DFT results

According to DFT-HSE06, Al-site Fe in tetragonal Pt$_3$Al (space group P4/mbm) (1 in 8) (remark: doubtful: it includes the strain energy of another functional's geometry) has a ΔE$_{sub}$ of 1.76 eV. According to DFT-PBEsol, tetragonal Cd$_2$PbGeP$_4$ (space group I$\bar{4}$) has a volume of 24.2 Å³ per atom. According to SevenNet-0 (machine-learned potential), cubic KRbLiHgF$_6$ (space group F$\bar{4}$3m) has an elastic-constant Debye temperature T$_D$ of 227.8 K. According to DFT-r2SCAN, Sb-site Si in rhombohedral In$_5$NAs$_3$Sb (space group R3m) (1 in 4) (remark: doubtful) has a N(E) within ~0.4 eV of E$_F$ of 0.127 states/eV per atom. At the DFT-r2SCAN level, the (001) surface of Sr2Sn (space group Pnma) (10.0 Å film) shows an average nearest-neighbor distance ⟨d$_{NN}$⟩ of 3.322 angstrom, a height difference between the highest and lowest nuclei in the film of 8.246 angstrom and a minimum interatomic distance of 3.298 angstrom. At the DFT-r2SCAN level, a neutral missing Ti atom in tetragonal Ti$_2$Ir$_2$In (space group P4/mbm) (30-atom cell) shows an average displacement of first-nearest-neighbor atoms away from the defect site of -0.029 angstrom and a maximum host-atom displacement Δr$_{max}$ of 0.082 angstrom. At the HISS level, rhombohedral Ni$_3$C shows a N(E) within ~0.4 eV of E$_F$ of 0.324 states/eV per atom. At the LDA+U level, a (1 1 1)-oriented cubic CmO$_2$ surface (space group Fm$\bar{3}$m) (9.3 Å film) (remark: doubtful) shows a N(E) within ~0.2 eV of E$_F$ of 0.576 states/eV per atom and a spin polarization near the Fermi level of 100 %. At the HSE06+D3(BJ) level, neutral antisite Bi on the Sb sublattice in rhombohedral Bi$_2$Sb$_2$S$_3$ (space group R$\bar{3}$m) (28-atom cell) shows a calculated highest occupied to lowest unoccupied eigenvalue gap of 0.021 eV. At the r2SCAN+SOC level, a (1 0 0)-oriented tetragonal Na$_3$TaS$_4$ surface (space group I$\bar{4}$2m) (12.3 Å film) (remark: doubtful: it includes the strain energy of another functional's geometry) shows a surface energy per unit area of 0.40 J m⁻². According to DFT-r2SCAN, P substituting for S (site 2 of 4) in SnBi4S7 (space group P-3m1) (1 in 21) has a net magnetic moment of the simulation cell (spin only) of 1 Bohr magnetons and a highest spin moment of any atom of 0.205 Bohr magnetons. At the PET-OMat-S (machine-learned potential) level, tetragonal Cs$_4$K$_4$TeSe$_3$ (space group I4mm) shows a volume of 43.4 Å³ per atom. At the vdW-DF-cx level, orthorhombic ScNiSi$_3$ (space group Cmmm) shows a N(E) within ~0.2 eV of E$_F$ of 0.266 states/eV per atom. According to DFT-HSE06, a (101) film of PtSi (about 8 Å thick, with Ni for the outermost Pt) (remark: doubtful) has a calculated energy gap of 0.29 eV. According to DFT-r2SCAN, Cu-site As in wurtz-stannite Cu$_2$CdSiS$_4$ (1 in 8) has a ΔE$_{sub}$ of 2.84 eV. At the DFT (LDA) level, Cd substituting for In (site 2 of 4) in In4GaAlSb6 (space group Pmm2) (1 in 8) shows a N(E) within ~0.4 eV of E$_F$ of 0.440 states/eV per atom. At the DFT-r2SCAN level, the (010) surface of Sr2PdAuIn4 (space group Amm2) (4.6 Å film) shows a surface energy per unit area of 0.85 J m⁻². According to PBEsol+D3, a (10$\bar{1}$0)-oriented rhombohedral LiInSe$_2$ surface (space group R$\bar{3}$m) (9.0 Å film) has a work function Φ of 5.32 eV. At the DFT-HSE06 level, neutral antisite Sb on the Cd sublattice in trigonal CsKCd$_2$Sb$_2$ (space group P$\bar{3}$m1) (24-atom cell) shows a calculated highest occupied to lowest unoccupied eigenvalue gap of 0.000 eV. At the DFT-PBEsol level, Zn-site Li in tetragonal Y$_2$Co$_2$Zn (space group P4/mbm) (1 in 6) shows a N(E) within ~0.4 eV of E$_F$ of 0.928 states/eV per atom, a spin polarization near the Fermi level of -5.99 %, a net magnetic moment of the simulation cell (spin only) of 1.351 Bohr magnetons and a highest spin moment of any atom of 0.309 Bohr magnetons. According to HSE06+D3, HfZr2S6 (space group R-3) has a calculated energy gap of 1.87 eV. At the SevenNet-0 (machine-learned potential) level, Cu-site Zn in cubic Cu$_3$VSe$_4$ (space group P$\bar{4}$3m) (1 in 12) shows a ΔE$_{sub}$ of -0.49 eV. According to DFT-r2SCAN, a neutral N interstitial in Hf3TiC2N2 (space group C2/m) (48-atom cell) has a N(E) within ~0.4 eV of E$_F$ of 0.275 states/eV per atom. According to OFR2, tetragonal ScRu$_2$P$_2$ (space group I4/mmm) has a N(E) within ~0.4 eV of E$_F$ of 0.383 states/eV per atom. According to DFT-PBEsol, a (1 0 0)-oriented tetragonal CdZn$_3$O$_4$ surface (space group I$\bar{4}$2m) (7.0 Å film) has an E$_{vac}$ − E$_{CBM}$ of 5.96 eV. At the DFT (LDA) level, rhombohedral InBiTe$_2$ (space group R3m) (remark: doubtful: it includes the strain energy of another functional's geometry) shows an enthalpy of formation of -0.16 eV/atom. According to DFT-PBEsol, Hg substituting for Al in double perovskite Sr2AlTaO6 (space group Fm-3m) (1 in 4) (remark: doubtful) has a net magnetic moment of the simulation cell (spin only) of 0.999 Bohr magnetons and a highest spin moment of any atom of 0.252 Bohr magnetons. According to MACE-MPA-0 (machine-learned potential), tetragonal Cs$_2$SnCl$_3$Br (space group I4mm) has an enthalpy of formation of -1.68 eV/atom. At the DFT-PBEsol level, Mg substituting for V (site 1 of 2) in MnV2ZrO6 (space group R3) (1 in 8) shows a net magnetic moment of the simulation cell (spin only) of 7 Bohr magnetons and a highest spin moment of any atom of 4.028 Bohr magnetons. According to DFT-r2SCAN, a neutral missing vanadium atom in orthorhombic VMo$_2$ (space group Cmcm) (36-atom cell, Mo-rich) has an E$_{form}$ of 3.59 eV. According to DFT (LDA), tetragonal Rh$_4$CoAl$_5$ (space group P4/mmm) has a magnetic moment per atom of 0.00 μB per atom. At the DFT-r2SCAN level, a neutral missing In atom in hexagonal In$_2$Se (space group P6$_3$/mmc) (24-atom cell, In-rich) shows an E$_{form}$ of -0.19 eV.